Crystal	Symmetry	System	Theory	Remark	Result
ScSbSeTe2	Cm	sheet, 1 layer	PBE+D3(BJ)	-	average distance from each atom to its closest neighbor 2.881 Å; distance between the outermost atomic planes 6.900 Å; lattice constant a 3.899 Å; cell parameter along the b axis 13.79 Å
B2Te5	I4/m, #87	Zn on the B site, with 25% zinc	DFT-PBEsol	doubtful: the k-points may have missed a band edge, or a crossing of bands	theoretical widest DOS gap near the Fermi level EF 0.736 eV
C3Si3N8	Pm, #6	-	DFT-PBEsol	-	average volume per atom 8 Å3/atom
TaNbC	P3m1, #156	neutral Ta on the Nb site, 27-atom simulation cell, with respect to the elemental phases	PET-MAD-S 1.6 (machine-learned potential)	-	energy of formation -0.1 eV
(111)-oriented Co3Cu surface	Pm-3m, #221	slab thickness = 6.1 Å	DFT-PBE	-	electron work function 5.0 eV
Al2Ga2SbAs3	Cmm2, #35	-	PET-OMat-S (machine-learned potential)	-	average volume per atom 25 Å3/atom
(11-20)-oriented Al2AsP surface	P3m1, #156	slab thickness = 5.9 Å	rSCAN	-	theoretical band gap 1.4 eV
SbAlSe3	P3m1, #156	Ti on the Sb site, with 14.3% titanium	HSEsol	-	theoretical energy gap between occupied and unoccupied states 1.377 eV